| Formula | Symmetry | Method | Result |
|---|---|---|---|
| HfCa2O4 | Pbam, no. 55 | r2SCAN meta-GGA | thermal expansion contribution to the band gap temperature coefficient at room temperature -0.07 meV/K; lattice expansion contribution to the zero-point renormalization of the band gap -16 meV; band gap shift at room temperature due to zero-point and thermal lattice expansion -28 meV |
| Cd2ZnTe2Se | Cmc21 | HSE06 with spin–orbit coupling | 900 K intrinsic carrier concentration 1.2e+15 cm^-3 |